Calculated properties

Compound & Symmetry & System & Theory & Remark & Result \\
\hline
third transition state in the aqueous cleavage of the Si-C bond of Si(OH)2F-CH3 (a cluster model of a low-k organosilicate) by two HF & - & 3 further explicit waters, etchant at 1 mol/L, its parts already together, associative path; at this point: Si-C breaks and H transfer & ωB97M-V/SMD//B3LYP-D4 & - & Si-C Wiberg bond order (bond to the leaving group) 0.40; intrinsic atomic orbital charge on the central Si 1.95 e; intrinsic atomic orbital charge on the leaving C -0.91 e \\
(0001) face of 4H-SiC with each surface silicon capped by a single OH group & - & band of the O-H stretch of weakly hydrogen-bonded OH bonded to Si (3 modes per cell) at the reacting site after the step O-H* + HfCl4 → O-HfCl3* + HCl, 1.0 nm² surface cell & PBEsol & an idealized termination; the product may have lower forms & harmonic wavenumber (intensity-weighted mean) 3530 cm-1 \\
CH₃CH(CH₃)OH* → CH₃CH(CH₂)OH* + H* on EtCp-precovered Rh(111) (1.9 EtCp/nm²) & - & supercell area of 1.57 nm² & harmonic transition-state theory on optB88-vdW//rev-vdW-DF2 & the same calculation in rev-vdW-DF2 missed its lab check on clean surfaces' barriers; any barrier to entering the layer is left out; may be too fast, as any rise to the separated fragments isn't counted & log10 of the reaction probability per collision from the gas (300 °C, if the layer doesn't block it) -3.7 \\
O/W(100) (single adatom) & - & - & r2SCAN+rVV10 & the slab's magnetism may be an artefact & distance to the nearest W atom (at its lowest site) 1.93 Å; height above the clean surface's outermost atom (at its lowest site) 1.45 Å; Bader charge (at its lowest site) -1.09 e; magnitude of its Hirshfeld spin moment (at its lowest site) 0.00 μB \\
gas-phase dissociation AcOtBu → (CH3)3COC(O)CH2 + H & - & parent molecule: tert-butyl acetate & CCSD(T)//ωB97X-D3(BJ) & not checked against measurements & bond dissociation energy at 0 K 4.20 eV \\
RuTi & #221 & Hf-for-Ru substitution (HfRu) & RPBE on r2SCAN geometries & not checked against measurements; may not be converged with the cell's size & solution energy (against bulk Hf and bulk Ru) 2.72 eV \\
MgO & - & Os-for-Mg substitution (OsMg), μ_tot(q = +3) = 3 μB, μ_tot(q = +2) = 2 μB & r2SCAN & this method missed its lab check & transition level above valence band (+3/+2) 0.82 eV; transition level below conduction band (+3/+2) 4.87 eV \\
a-In–Ga–Zn–O with cation ratio In:Ga:Zn = 3:2:1 & - & O atom (bonded to 1 In and 2 Ga; 2.58 Å from the defect) at interstitial H (charge -1; as H on metal; nearest metals Ga at 1.7 Å, Zn at 1.7 Å, Ga at 2.4 Å, In at 2.9 Å and In at 2.9 Å) & r2SCAN & not checked against measurements; a learned potential made the glass; usually not the lowest form at this charge; without the cell's charged background, about 0.2 eV higher per unit of positive charge; with the core hole its sign may differ & initial-state O 1s binding-energy shift (relative to its element's mean in the defect-free film) -0.18 eV; initial-state O 1s binding-energy shift (relative to the same atom without the defect) -0.16 eV \\
Si₃Ge in the P-4m2 structure with 2.08% substitution of Si by Be (7.5×10²⁰ cm⁻³) & - & ordered alloy host, neutral dopants in a periodic supercell, site with 2 Si and 2 Ge neighbors, lattice fixed at undoped r2SCAN values, C_2v site, without spin-orbit coupling & r2SCAN & the same calculation in HSE06 missed its lab check; another form is close in energy, and other methods may prefer it & calculated change in the band gap on doping (between the host-like band edges) -0.083 eV \\
H-terminated Ge(110) (one H per surface Ge atom) & - & etch step (*Ge)(*GeH)2Ge• + PF5(g) → (*Ge)(*GeH)2GeF + PF4(g) (the dangling bond taking F from PF5), cell area 1.36 nm² & r2SCAN+rVV10 & - & change in the cell's outward dipole (at the transition state, from the surface before the step) -0.47 e Å; Hirshfeld charge of the reacting Ge atom (at the transition state) 0.12 e; Hirshfeld charge of the reacting P atom (at the transition state) 0.48 e; Hirshfeld charge of the reacting F atom (at the transition state) -0.15 e; change in the cell's outward dipole (after the step, with any gaseous product gone, from the surface before the step) -0.14 e Å \\
ZrB2 & P6/mmm & Au migration by the interstitial mechanism & r2SCAN & not checked against measurements & energy of the true interstitial above the lowest form, where it takes a host atom's site 4.65 eV \\
an uncharged 180° domain wall in an SnS-type monolayer of SiS & - & started on a row with an upper metal, two walls per 6 cells & LDA & not checked against measurements; the wall may be at a saddle, and functionals differ widely & wall energy (negative if stripes are preferred) 259.01 meV/Å; peak polar displacement between the walls as a share of the uniform layer's 1.04 \\
a-In–Ga–Zn–O with cation ratio In:Ga:Zn = 1:3:6 & - & O atom (bonded to 1 Ga and 2 Zn; 2.77 Å from the defect) at interstitial H (charge +1; as a hydroxyl; nearest metals Zn at 2.3 Å, Zn at 2.4 Å, Ga at 2.5 Å, Zn at 2.6 Å and Ga at 2.7 Å) & r2SCAN & not checked against measurements; a learned potential made the glass; without the cell's charged background, about 0.2 eV higher per unit of positive charge; with the core hole its sign may differ & initial-state O 1s binding-energy shift (relative to its element's mean in the defect-free film) -0.22 eV; initial-state O 1s binding-energy shift (relative to the same atom without the defect) -0.12 eV \\
amorphous Ga₂O₃ (a-Ga₂O₃) & - & O atom (bonded to 4 Ga at 1.91 to 2.14 Å), defect-free, melt-quenched sample 5 & r2SCAN & such values missed their lab check; a learned potential made the glass & quadrupole coupling C_Q of ¹⁷O 2.68 MHz; field-gradient asymmetry η 0.48 \\
the reaction Al(dmap)I2* → AlI2* + dmap* on Al-terminated NiAl(100) & - & dmap: 1-dimethylamino-2-propoxide & rev-vdW-DF2 & this method missed its lab check; close to its periodic image, so may depend on the cell's size & activation barrier from the adsorbed reactant 0.70 eV; energy of the transition state relative to the gas-phase reactant -2.24 eV \\
decomposition of SiH₃CH₃* to SiH₂CH₃* + H* over silicon-terminated tetragonal MoSi₂(112) with preadsorbed chlorine (8.1 atoms/nm²) & - & supercell area of 1.24 nm² & harmonic transition-state theory on rev-vdW-DF2 & this method missed its lab check on clean surfaces' barriers; the surface itself rearranges; the layer has a lower arrangement that the search missed; the layer rearranges into a higher form than its reference, and a lower one may exist; may include a further rebuilding of the surface & log10 of the forward rate constant in s⁻¹ (200 °C) -5.3; log10 of the forward rate constant in s⁻¹ (300 °C) -2.3; log10 of the forward rate constant in s⁻¹ (400 °C) -0.1 \\